Calculated properties

With LAK on r2SCAN geometries, we obtain for an O atom (bonded to 1 Ga and 2 Zn; 3.52 Å from the defect) at an O vacancy with one H 2.2 Å away (charge -1; as H on metal; the missing O was bonded to 2 Ga and 1 Zn; the metals nearest to the vacant site are Ga at 1.2 Å, Zn at 1.9 Å, Ga at 2.4 Å, Ga at 2.7 Å and Zn at 3.1 Å) in non-crystalline Ga-Zn oxide of metal composition Ga:Zn = 2:1 (remark: such values missed their lab check; a learned potential made the glass; metals trap two of the electrons; the sign means little, as η is near 1) a ¹⁷O quadrupole coupling C_Q (eQV_zz/h) of -3.46 MHz.
With LAK on r2SCAN geometries, we obtain for an O atom (bonded to 2 In and 2 Zn; 3.27 Å from the defect) at an O vacancy holding two H (charge +2; as one H on metal and a hydroxyl; the missing O was bonded to 4 Zn; nearest metals Zn at 1.9 Å, Zn at 1.9 Å, Zn at 2.0 Å, Zn at 2.0 Å and Ga at 3.6 Å) in amorphous indium gallium zinc oxide with an atomic ratio of In:Ga:Zn = 5:1:6 (remark: such values missed their lab check; a learned potential made the glass) a ¹⁷O quadrupole coupling C_Q (eQV_zz/h) of 1.35 MHz.
Calculations on an O atom (bonded to 2 In, 1 Ga and 1 Zn; 2.84 Å from the defect) at an O vacancy holding two H (charge 0; as two H on metals; the missing O was bonded to 3 In and 1 Zn; nearest metals In at 2.0 Å, Zn at 2.1 Å, In at 2.2 Å, In at 2.3 Å and Zn at 3.6 Å) in amorphous indium gallium zinc oxide with an atomic ratio of In:Ga:Zn = 2:1:2 with HSE06 on r2SCAN geometries (remark: such values missed their lab check; a learned potential made the glass) yield a ¹⁷O quadrupole coupling C_Q (eQV_zz/h) of -3.81 MHz.
Calculations on an O atom (bonded to 2 In and 1 Ga at 1.77 to 2.15 Å) in amorphous In-Ga oxide (In:Ga = 1:1) (defect-free, quenched sample 5) with HSE06 on r2SCAN geometries (remark: such values missed their lab check; a learned potential made the glass) yield a ¹⁷O quadrupole coupling C_Q (eQV_zz/h) of 5.83 MHz.
With LAK on r2SCAN geometries, we obtain for an O atom (neighbours Ga at 1.85 Å (which has 4 O), In at 2.08 Å (5 O), In at 2.19 Å (6 O); 2.56 Å from the defect) at interstitial H (charge -1; as H on metal; nearest metals Ga at 1.5 Å, Ga at 2.8 Å, Ga at 3.0 Å, Ga at 3.3 Å and In at 3.4 Å) in non-crystalline In-Ga oxide of metal composition In:Ga = 1:2 (remark: such values missed their lab check; a learned potential made the glass; usually not the lowest form at this charge) a ¹⁷O quadrupole coupling C_Q (eQV_zz/h) of 5.08 MHz and an EFG asymmetry parameter η of 0.68.
Calculations on an O atom (bonded to 3 In; 2.72 Å from the defect) at interstitial H (charge +1; as a hydroxyl; nearest metals In at 2.4 Å, In at 2.6 Å, In at 2.7 Å, Ga at 2.8 Å and Ga at 2.8 Å) in amorphous indium gallium zinc oxide with an atomic ratio of In:Ga:Zn = 4:1:1 with LAK on r2SCAN geometries (remark: such values missed their lab check; a learned potential made the glass; includes a lasting rearrangement of the glass) yield a ¹⁷O quadrupole coupling C_Q (eQV_zz/h) of 5.34 MHz.
With r2SCAN meta-GGA, we obtain for an O atom (bonded to 4 Zn; 3.94 Å from the defect) at interstitial H (charge +1; as a hydroxyl; nearest metals Zn at 2.4 Å, In at 2.6 Å, In at 2.7 Å, Zn at 2.9 Å and Zn at 3.0 Å) in amorphous In-Ga-Zn oxide (In:Ga:Zn = 1:1:2) (remark: such values missed their lab check; a learned potential made the glass) a ¹⁷O quadrupole coupling C_Q (eQV_zz/h) of 3.33 MHz and an EFG asymmetry parameter η of 0.54.
Calculations on an O atom (bonded to 4 In at 2.09 to 2.39 Å) in amorphous In2O3 (a-In2O3) (pristine, quenched model 6) with r2SCAN meta-GGA (remark: such values missed their lab check; a learned potential made the glass) yield a ¹⁷O quadrupole coupling C_Q (eQV_zz/h) of 2.60 MHz and an EFG asymmetry parameter η of 0.86.
With r2SCAN meta-GGA, we obtain for an O atom (bonded to 2 Ga and 2 Zn; 3.06 Å from the defect) at interstitial H (charge -1; as H on metal; nearest metals Ga at 1.6 Å, In at 1.9 Å, Zn at 2.7 Å, Zn at 3.0 Å and Ga at 3.2 Å) in amorphous indium gallium zinc oxide with an atomic ratio of In:Ga:Zn = 2:1:3 (remark: such values missed their lab check; a learned potential made the glass; usually not the lowest form at this charge) a ¹⁷O quadrupole coupling C_Q (eQV_zz/h) of -2.70 MHz and an EFG asymmetry parameter η of 0.84.
With LAK on r2SCAN geometries, we obtain for an O atom (bonded to 1 Ga and 3 Zn; 3.44 Å from the defect) at interstitial H (charge +1; as a hydroxyl; nearest metals Zn at 2.4 Å, Zn at 2.4 Å, Zn at 2.6 Å, Ga at 2.7 Å and Zn at 2.7 Å) in amorphous Ga-Zn oxide (Ga:Zn = 1:1) (remark: such values missed their lab check; a learned potential made the glass; includes a lasting rearrangement of the glass) a ¹⁷O quadrupole coupling C_Q (eQV_zz/h) of 0.88 MHz.
With r2SCAN meta-GGA, we obtain for an O atom (bonded to 3 Ga at 1.84 to 2.02 Å) in non-crystalline In-Ga oxide of metal composition In:Ga = 1:5 (pristine, quenched model 3) (remark: such values missed their lab check; a learned potential made the glass) a ¹⁷O quadrupole coupling C_Q (eQV_zz/h) of 3.91 MHz and an EFG asymmetry parameter η of 0.70.
Calculations on an O atom (bonded to 3 Ga; 2.93 Å from the defect) at an O vacancy holding one H (charge +1; as H on metal; the missing O was bonded to 3 Ga; nearest metals Ga at 1.7 Å, Ga at 2.3 Å, Ga at 2.5 Å, Ga at 2.9 Å and Ga at 3.3 Å) in non-crystalline Ga-Zn oxide of metal composition Ga:Zn = 5:1 with r2SCAN meta-GGA (remark: such values missed their lab check; a learned potential made the glass) yield a ¹⁷O quadrupole coupling C_Q (eQV_zz/h) of 4.98 MHz and an EFG asymmetry parameter η of 0.39.
With r2SCAN meta-GGA, we obtain for an O atom (bonded to 3 Ga; to 4 Ga without the defect; 3.89 Å from the defect) at interstitial H (charge -1; as H on metal; nearest metals Ga at 1.6 Å, Zn at 2.4 Å, Ga at 2.8 Å, Zn at 2.9 Å and Ga at 3.0 Å) in amorphous indium gallium zinc oxide with an atomic ratio of In:Ga:Zn = 1:4:1 (remark: such values missed their lab check; a learned potential made the glass; usually not the lowest form at this charge) a ¹⁷O quadrupole coupling C_Q (eQV_zz/h) of -4.27 MHz and an EFG asymmetry parameter η of 0.58.
Calculations on an O atom (bonded to 4 In at 2.11 to 2.53 Å) in non-crystalline In-Ga oxide of metal composition In:Ga = 2:1 (pristine, quenched model 4) with HSE06 on r2SCAN geometries (remark: such values missed their lab check; a learned potential made the glass) yield a ¹⁷O quadrupole coupling C_Q (eQV_zz/h) of 2.90 MHz.
Calculations on an O atom (bonded to 4 In at 2.15 to 2.37 Å) in non-crystalline In-Zn oxide of metal composition In:Zn = 2:1 (pristine, quenched model 4) with r2SCAN meta-GGA (remark: such values missed their lab check; a learned potential made the glass) yield a ¹⁷O quadrupole coupling C_Q (eQV_zz/h) of 3.71 MHz and an EFG asymmetry parameter η of 0.47.
With LAK on r2SCAN geometries, we obtain for an O atom (bonded to 1 Ga and 2 Zn; 2.71 Å from the defect) at an O vacancy with one H 2.1 Å away (charge +1; as H on metal; the missing O was bonded to 3 Ga; the metals nearest to the vacant site are Ga at 1.9 Å, Ga at 2.2 Å, Ga at 2.4 Å, Zn at 2.6 Å and Zn at 2.7 Å) in non-crystalline Ga-Zn oxide of metal composition Ga:Zn = 1:2 (remark: such values missed their lab check; a learned potential made the glass) a ¹⁷O quadrupole coupling C_Q (eQV_zz/h) of -4.31 MHz.
Calculations on an O atom (bonded to 3 In and 1 Zn; 3.29 Å from the defect) at an O vacancy (charge +2; the missing O was bonded to 1 In and 3 Zn; nearest metals Zn at 2.3 Å, In at 2.4 Å, Zn at 2.8 Å, Zn at 2.9 Å and Zn at 3.0 Å) in non-crystalline In-Zn oxide of metal composition In:Zn = 1:2 with HSE06 on r2SCAN geometries (remark: such values missed their lab check; a learned potential made the glass) yield a ¹⁷O quadrupole coupling C_Q (eQV_zz/h) of -2.86 MHz.
With r2SCAN meta-GGA, we obtain for an O atom (bonded to 4 Zn; 3.56 Å from the defect) at interstitial H (charge -1; as a hydroxyl; nearest metals Zn at 2.2 Å, Zn at 2.4 Å, Zn at 2.5 Å, Zn at 2.5 Å and Zn at 2.6 Å) in non-crystalline In-Zn oxide of metal composition In:Zn = 1:3 (remark: such values missed their lab check; a learned potential made the glass; it may ionize in a larger cell; metals trap two of the electrons, and in HSE06 such forms are almost never as stable as charge +1) a ¹⁷O quadrupole coupling C_Q (eQV_zz/h) of 3.41 MHz and an EFG asymmetry parameter η of 0.44.
With LAK on r2SCAN geometries, we obtain for an O atom (bonded to 1 In, 2 Ga and 1 Zn; 2.75 Å from the defect) at an O vacancy (charge 0; the missing O was bonded to 1 In and 2 Ga; nearest metals Ga at 1.4 Å, Ga at 1.5 Å, In at 3.3 Å, In at 3.4 Å and Ga at 3.5 Å) in amorphous indium gallium zinc oxide with an atomic ratio of In:Ga:Zn = 1:2:1 (remark: such values missed their lab check; a learned potential made the glass; includes a lasting rearrangement of the glass) a ¹⁷O quadrupole coupling C_Q (eQV_zz/h) of 2.96 MHz.
Calculations on an O atom (bonded to 3 In and 1 Zn; 2.94 Å from the defect) at an O vacancy (charge +2; the missing O was bonded to 2 In, 1 Ga and 1 Zn; nearest metals In at 2.0 Å, Zn at 2.0 Å, In at 2.4 Å, Ga at 2.6 Å and Ga at 3.6 Å) in amorphous indium gallium zinc oxide with an atomic ratio of In:Ga:Zn = 2:3:1 with HSE06 on r2SCAN geometries (remark: such values missed their lab check; a learned potential made the glass) yield a ¹⁷O quadrupole coupling C_Q (eQV_zz/h) of -4.23 MHz.
With r2SCAN meta-GGA, we obtain for an O atom (bonded to 4 Zn at 1.95 to 2.05 Å) in non-crystalline In-Zn oxide of metal composition In:Zn = 1:5 (pristine, quenched model 4) (remark: such values missed their lab check; a learned potential made the glass) a ¹⁷O quadrupole coupling C_Q (eQV_zz/h) of 3.22 MHz and an EFG asymmetry parameter η of 0.74.
With HSE06 on r2SCAN geometries, we obtain for an O atom (bonded to 3 Zn; to 4 Zn without the defect; 2.69 Å from the defect) at an O vacancy (charge 0; the missing O was bonded to 4 Zn; nearest metals Zn at 1.6 Å, Zn at 1.7 Å, Zn at 1.9 Å, Zn at 2.4 Å and Zn at 3.1 Å) in non-crystalline Ga-Zn oxide of metal composition Ga:Zn = 1:5 (remark: such values missed their lab check; a learned potential made the glass) a ¹⁷O quadrupole coupling C_Q (eQV_zz/h) of 3.37 MHz.
Calculations on an O atom (bonded to 3 Ga; 3.46 Å from the defect) (the lower in coupling of 2 such) at interstitial H (charge +1; as a hydroxyl; nearest metals Ga at 2.4 Å, Ga at 2.4 Å, Ga at 2.5 Å, Ga at 2.5 Å and Ga at 2.6 Å) in amorphous Ga2O3 with LAK on r2SCAN geometries (remark: such values missed their lab check; a learned potential made the glass) yield a ¹⁷O quadrupole coupling C_Q (eQV_zz/h) of 4.73 MHz.
Calculations on an O atom (bonded to 1 In and 2 Ga; 3.01 Å from the defect) at an O vacancy holding one H (charge -1; as H on metal; the missing O was bonded to 2 In and 1 Zn; nearest metals In at 1.5 Å, In at 1.8 Å, Zn at 2.1 Å, Ga at 3.3 Å and Zn at 3.5 Å) in reduced-density amorphous InGaZnO4 (ρ = 5.24 g cm⁻³) with LAK on r2SCAN geometries (remark: such values missed their lab check; a learned potential made the glass; it may ionize in a larger cell; metals trap two of the electrons, and in HSE06 such forms are almost never as stable as charge +1) yield a ¹⁷O quadrupole coupling C_Q (eQV_zz/h) of 4.25 MHz.